PBEsol (partly with r2SCAN force constants) + T-matrix and Boltzmann transport predicts that La on Si's site in 4H-SiC (space group P63mc) (4H polytype, quasi-cubic (k) Si site, charge -1, no free-carrier scattering, 1e20 defects/cm³) (remark: the same calculation in r2SCAN missed its lab check on dopants that give free carriers; the defect's scattering is probably a little low; from a small supercell, whose images affect the defect strongly) has a mean phonon-defect scattering rate from the force-constant change alone (2 THz) of 1.3 ns⁻¹, a mean phonon-defect scattering rate from the force-constant change alone (3 THz) of 10 ns⁻¹, a mean phonon-defect scattering rate from the force-constant change alone (4 THz) of 120 ns⁻¹, a mean phonon-defect scattering rate from the force-constant change alone (6 THz) of 180 ns⁻¹, a mean phonon-defect scattering rate from the force-constant change alone (8 THz) of 120 ns⁻¹ and a mean phonon-defect scattering rate from the force-constant change alone (12 THz) of 62 ns⁻¹.